Calculated properties

[LAK with a full core hole on r²SCAN geometries] amorphous InGaZnO4 of low density (5.53 g/cm³), O atom (neighbours Ga at 1.89 Å (which has 5 O), In at 2.08 Å (6 O), In at 2.20 Å (6 O)), defect-free, quenched sample 1, 1 eV broadening, energy scale calibrated to ZnO's measured peak (remark: such values missed their lab check; a learned potential made the glass): O K-edge absorption onset at a cross section of 0.25 Mb = 531.09 eV, spectral centroid E_c of the oxygen K-edge absorption in the range 528 to 548 eV = 538.34 eV, O K-edge XANES peak energy (peak 1 of 5) = 532.8 eV, O K-edge XAS peak position (peak 2 of 5) = 534.1 eV, energy of the 3rd of 5 peaks in the O K-edge XAS spectrum = 538.6 eV, oxygen K-edge absorption peak energy (4th of 5 peaks) = 540.5 eV
[HSE06 ΔSCF on r²SCAN+rVV10 geometries] OH-terminated α-cristobalite SiO2(101) bearing 4.9 single Si–OH groups per square nanometer, C atom (in C4H11HfO3; bonded to 3 H and C; one of 2 alike) of the adsorbed product of the step O-Hf(OEt)3* + H2O → O-Hf(OH)(OEt)2* + EtOH (earlier: Hf(OEt)4 monomer binds at O-H and loses OEt as EtOH), adsorbate coverage of 0.61 per nm² (remark: its lab check passed, but had no case like this; the product may have lower forms): C 1s core-electron binding energy (CEBE) from the adsorbate-free substrate's vacuum level on a scale anchored to one measured line = 290.26 eV